Simulation summary

1. fluorinated monoclinic HfO2(-111), with 18.3 F per nm², top Hf atom (originally bonded to already come out onto the surface, 6.3 Å from its site, and has 6 F) carrying 3 C2H5 (the surface has 3 F fewer), in a rebuilt form of the surface, 1.31 nm² cell: r2SCAN+rVV10 (remark: the surface has many rebuilt forms, and lower ones may exist; the surface is metastable, as it has a lower form) QTAIM charge of the Hf atom 2.43 e, summed ligand Bader charge -1.57 e, outward movement of the Hf atom 0.08 Å, smallest bond length linking the hafnium atom to the surface 2.25 Å, remaining back-bond count of the Hf atom to the surface 3
2. chlorinated monoclinic HfO2(-111), with 9.2 Cl per nm², top Hf atom (originally bonded to 4 O and 3 Cl) carrying 1 tfac (the surface has 1 Cl fewer; tfac = trifluoroacetylacetonate), 1.31 nm² cell: r2SCAN+rVV10 (remark: includes the strain of a crowded layer) QTAIM charge of the Hf atom 2.61 e, summed ligand Bader charge -0.62 e, outward movement of the Hf atom 2.63 Å, smallest bond length linking the hafnium atom to the surface 2.03 Å, remaining back-bond count of the Hf atom to the surface 3
3. HfF₄(100), top Hf atom (originally bonded to 6 F) carrying 2 hfac (the surface has 2 F fewer), cell area 1.52 nm²: r2SCAN+rVV10 (remark: a state may be metastable; crowded by its periodic images) QTAIM charge of the Hf atom 2.93 e, summed ligand Bader charge -1.33 e, outward movement of the Hf atom 0.14 Å, smallest bond length linking the hafnium atom to the surface 2.07 Å, remaining back-bond count of the Hf atom to the surface 5